Calculated properties

crystal & symmetry & case & functional & remark & result \\
\hline
SrCa$_2$Ga$_4$ & Immm & (001) plane strained biaxially by +1.2% & r2SCAN & - & density of electronic states g(E) within roughly 0.2 eV on either side of the Fermi level 0.549 states/eV per atom; energy difference ΔE with respect to the unstrained lattice 2.308 meV per atom; mean in-plane stress σ$_∥$ (positive = tensile) 0.989 GPa \\
ordered Cs$_{1.5}$Rb$_{0.5}$Te & P$\bar{4}$m2 & (001) plane strained biaxially by +1.5% & PBEsol & - & energy difference ΔE with respect to the unstrained lattice 1.510 meV per atom; mean in-plane stress σ$_∥$ (positive = tensile) 0.291 GPa \\
Hf$_3$TaO & Pm$\bar{3}$m & +1.5% uniaxial strain parallel to [110] & r2SCAN & - & density of electronic states g(E) within roughly 0.2 eV on either side of the Fermi level 0.440 states/eV per atom; energy difference ΔE with respect to the unstrained lattice 2.742 meV per atom; uniaxial stress σ (positive in tension) 3.356 GPa \\
PtNiGe$_2$Si$_2$ & R$\bar{3}$m & +2.4% axial strain along [0001] at fixed cross-section & HISS & - & density of electronic states g(E) within roughly 0.2 eV on either side of the Fermi level 0.254 states/eV per atom; energy difference ΔE with respect to the unstrained lattice 5.360 meV per atom; uniaxial stress σ (positive in tension) 4.289 GPa \\
InVSe$_2$ & P$\bar{6}$m2 & +0.75% shear deformation between [0001] and [1$\bar{1}$00] & HSE06 & without LO-TO splitting & top zone-centre optical mode 400 cm⁻¹ \\
Au$_2$SiS$_3$ & Cmc2$_1$ & - & HSE06+D3 & - & calculated energy gap 2.30 eV \\
Cu$_2$HgSiSSe$_3$ & Cm & - & PBEsol & doubtful: the gap is so narrow that the bands may be crossed or inverted & calculated energy gap 0.12 eV \\
YCuSnSe$_2$S & Cc & - & PBEsol & - & volume per atom 22.3 Å^3/atom \\
BaSr$_3$Pd & Pm$\bar{3}$m & - & r2SCAN & - & E$_f$ -0.28 eV/atom \\
CdSbSe$_3$ & R$\bar{3}$ & - & r²SCAN+D3(BJ) & - & effective mass of electrons 0.15 m0 \\
MgAg$_2$SnTe$_4$ & I$\bar{4}$ & +2.4% axial strain along [100] at fixed cross-section & PBEsol & without LO-TO splitting & top zone-centre optical mode 238 cm⁻¹ \\
copper metavanadate (CuV$_2$O$_6$) & P$\bar{1}$ & - & PBEsol & - & E$_f$ -1.96 eV/atom \\
LiTiTe2 & P-3m1 & on the lattice of LiScTe2 & HSE06 & - & maximum atom-resolved spin moment 0.996 μB \\
LiK2BiCl6 & R3 & - & PBEsol & - & single-crystal elastic constant C13 13.95 GPa; single-crystal elastic constant C33 20.95 GPa; single-crystal elastic constant C44 6.42 GPa; Voigt-Reuss-Hill Poisson ratio ν$_{VRH}$ 0.352; polycrystalline longitudinal elastic wave velocity v$_l$ 3.044 km s⁻¹; isotropic aggregate V$_S$ 1.455 km s⁻¹ \\
ordered Na$_{0.75}$Li$_{0.25}$Br & Pm$\bar{3}$m & - & LDA & - & volume per atom 23.1 Å^3/atom \\
BaPdF6 & Fm-3m & - & HSE12s & - & single-crystal elastic constant C44 4.80 GPa; Voigt-Reuss-Hill Poisson ratio ν$_{VRH}$ 0.347 \\